Task: estimate the DFT (r2SCAN) result for PdSe2 (C2/c).
Answer: theoretical density 6.96 g/cc, decomposition energy (negative if stable) -36 meV atom⁻¹ and cohesive energy 3.37 eV/atom
Experimentally, PdSe2 (distorted pyrite-type orthorhombic, Pbca) has a density of 6.77 g/cm³.

Q: What does DFT (r2SCAN) give for CsTlP2S6 (Imm2)?
A: The theoretical density is 3.41 g/cc, the decomposition energy (negative if stable) is 6 meV atom⁻¹ and the cohesive energy is 3.35 eV/atom.

Q: What does rev-vdW-DF2 give for CdAs2Cl2 (R-3m)?
A: The theoretical density is 4.33 g/cc and the decomposition energy (negative if stable) is 34 meV atom⁻¹.

Q: What does DFT (r2SCAN) give for orthorhombic MgGeN2 (Pna21, #33)?
A: The theoretical density is 4.42 g/cc and the cohesive energy is 4.53 eV/atom.
Measurements on it find a density of 4.41 g/cm³ (X-ray density, X-ray powder diffraction).

Q: What does DFT (r2SCAN) give for copper indium sulfide (CuInS2) (Cmmm, #65)?
A: The theoretical density is 4.51 g/cc, the decomposition energy (negative if stable) is 53 meV atom⁻¹ and the cohesive energy is 3.64 eV/atom.
Experiment gives CuInS2 (chalcopyrite, I-42d) a density of 4.71 g/cm³.

Q: What does r2SCAN+rVV10 give for NF3·HF (Cm) (no spin)?
A: The theoretical density is 2.11 g/cc and the cohesive energy is 2.67 eV/atom.

Q: What does DFT (r2SCAN) give for La5Mg3N7 (P63/mmc)?
A: The theoretical density is 5.75 g/cc, the decomposition energy (negative if stable) is 57 meV atom⁻¹ and the cohesive energy is 5.16 eV/atom.

Task: estimate the DFT (r2SCAN) result for Ag4 Al1 Cd4 Ga3 Se6 Te6 (P2, #3).
Answer: theoretical density 5.63 g/cc, decomposition energy (negative if stable) 23 meV atom⁻¹ and cohesive energy 2.89 eV/atom

Task: estimate the vdW-DF-cx result for ordered Zr0.5Ti0.5Cl (R3m, #160).
Answer: theoretical density 4.24 g/cc, decomposition energy (negative if stable) 51 meV atom⁻¹ and electronic density of states at the Fermi level N(E_F) 0.27 per eV per atom

Task: estimate the r2SCAN+rVV10 result for bismuth scandium sulfide (Bi3ScS6) (R-3, #148).
Answer: theoretical density 5.51 g/cc, decomposition energy (negative if stable) 62 meV atom⁻¹ and cohesive energy 3.86 eV/atom

Task: estimate the DFT (r2SCAN) result for iridium aluminum silicide (IrAlSi) (Cmce, #64).
Answer: theoretical density 9.21 g/cc, decomposition energy (negative if stable) -62 meV atom⁻¹, cohesive energy 5.92 eV/atom and electronic density of states at the Fermi level N(E_F) 0.01 per eV per atom

Q: What does DFT (r2SCAN) give for yttrium zirconium nitride (YZr4N6) (Cmcm, #63)?
A: The theoretical density is 6.36 g/cc, the decomposition energy (negative if stable) is -22 meV atom⁻¹, the cohesive energy is 6.97 eV/atom and the electronic density of states at the Fermi level N(E_F) is 0.11 per eV per atom.

Q: What does DFT (r2SCAN) give for calcium manganese boride (CaMnB4) (Pbam, #55)?
A: The theoretical density is 3.96 g/cc, the decomposition energy (negative if stable) is 10 meV atom⁻¹, the cohesive energy is 5.45 eV/atom and the electronic density of states at the Fermi level N(E_F) is 0.14 per eV per atom.

Task: estimate the DFT (r2SCAN) result for gallium vanadium oxide (GaVO4) (P-1, #2).
Answer: theoretical density 5.24 g/cc, decomposition energy (negative if stable) 37 meV atom⁻¹ and cohesive energy 5.44 eV/atom

Q: What does DFT (r2SCAN) give for yttrium gallium oxide (Y4Ga2O9) (P21/c, #14)?
A: The theoretical density is 5.05 g/cc, the decomposition energy (negative if stable) is 29 meV atom⁻¹ and the cohesive energy is 6.46 eV/atom.

Q: What does r2SCAN+rVV10 give for Cd1 S2 Sb2 Se2 (R-3m, #166)?
A: The theoretical density is 5.60 g/cc, the decomposition energy (negative if stable) is 29 meV atom⁻¹ and the cohesive energy is 3.05 eV/atom.

Q: What does r2SCAN+rVV10 give for Se1 Te1 W1 (P63mc, #186)?
A: The theoretical density is 9.40 g/cc, the decomposition energy (negative if stable) is 44 meV atom⁻¹ and the cohesive energy is 4.85 eV/atom.

Task: estimate the r2SCAN+U result for ζ-V2O5 (C2/m, #12).
Answer: theoretical density 3.46 g/cc and decomposition energy (negative if stable) 33 meV atom⁻¹
In the lab, V2O5 (rhombic, Pmmn) shows a density of 3.357 g/cm³ (291 K).

Q: What does DFT (r2SCAN) give for Y2O2Te (I4/mmm)?
A: The theoretical density is 5.84 g/cc, the decomposition energy (negative if stable) is -108 meV atom⁻¹ and the cohesive energy is 6.49 eV/atom.

Task: estimate the DFT (r2SCAN) result for Ag2 Cd1 O4 Si1 (I-4, #82).
Answer: theoretical density 6.56 g/cc, decomposition energy (negative if stable) 73 meV atom⁻¹ and cohesive energy 4.32 eV/atom

Q: What does vdW-DF-cx give for Sb1 Te4 Y2 (R-3m, #166)?
A: The theoretical density is 5.74 g/cc, the decomposition energy (negative if stable) is 243 meV atom⁻¹ and the electronic density of states at the Fermi level N(E_F) is 0.69 per eV per atom.

Q: What does DFT (r2SCAN) give for C1 Na2 S3 (C2/c, #15)?
A: The theoretical density is 1.61 g/cc, the decomposition energy (negative if stable) is 169 meV atom⁻¹ and the cohesive energy is 3.63 eV/atom.

Q: What does DFT (r2SCAN) give for yttrium bismuth gallium oxide (Y2Bi5Ga2O11) (Aem2, #39)?
A: The theoretical density is 7.65 g/cc, the decomposition energy (negative if stable) is 117 meV atom⁻¹, the cohesive energy is 4.74 eV/atom and the electronic density of states at the Fermi level N(E_F) is 0.15 per eV per atom.

Q: What does r2SCAN+rVV10 give for monazite-type CaSO4?
A: The theoretical density is 3.24 g/cc, the decomposition energy (negative if stable) is 20 meV atom⁻¹ and the cohesive energy is 5.21 eV/atom.
In experiments on CaSO4 (Cmcm), the cohesive energy is 2887.8 kJ/mol (298 K, enthalpy of atomisation at 298.15 K). In experiments on CaSO4 (orthorhombic, Cmcm), the density is 2.96 g/cm³ (298 K).

Task: estimate the r2SCAN+U result for aluminum chromium vanadium oxide (AlCrV2O8) (P-1, #2).
Answer: theoretical density 3.90 g/cc

Q: What does r2SCAN+rVV10 give for Ge1 In1 P1 Si1 (R3m, #160)?
A: The theoretical density is 4.42 g/cc and the cohesive energy is 3.91 eV/atom.

Task: estimate the DFT (r2SCAN) result for titanium cadmium carbide (Ti7Cd3C4) (R-3m, #166).
Answer: theoretical density 6.01 g/cc, decomposition energy (negative if stable) 4 meV atom⁻¹, cohesive energy 5.45 eV/atom and electronic density of states at the Fermi level N(E_F) 0.43 per eV per atom

Task: estimate the DFT (r2SCAN) result for B1 N2 O1 P1 (Cc, #9).
Answer: theoretical density 3.12 g/cc, decomposition energy (negative if stable) 9 meV atom⁻¹ and cohesive energy 5.72 eV/atom

Q: What does r2SCAN+rVV10 give for intermetallic NaBi2 (Cmcm, #63) (spin-restricted)?
A: The theoretical density is 8.33 g/cc, the cohesive energy is 2.25 eV/atom and the electronic density of states at the Fermi level N(E_F) is 0.48 per eV per atom.

Q: What does DFT (r2SCAN) give for Hf2Co7 (Fmmm)?
A: The theoretical density is 11.09 g/cc, the decomposition energy (negative if stable) is 20 meV atom⁻¹, the cohesive energy is 5.29 eV/atom and the electronic density of states at the Fermi level N(E_F) is 0.90 per eV per atom.

Task: estimate the DFT (r2SCAN) result for CsHf3Bi4Sb (Pmmm).
Answer: theoretical density 8.77 g/cc, decomposition energy (negative if stable) 285 meV atom⁻¹, cohesive energy 3.61 eV/atom and electronic density of states at the Fermi level N(E_F) 0.58 per eV per atom

Task: estimate the r2SCAN+rVV10 result for rubidium silver oxide (Rb11Ag3O5) (C2/m, #12).
Answer: theoretical density 4.64 g/cc, decomposition energy (negative if stable) 35 meV atom⁻¹, cohesive energy 2.58 eV/atom and electronic density of states at the Fermi level N(E_F) 0.07 per eV per atom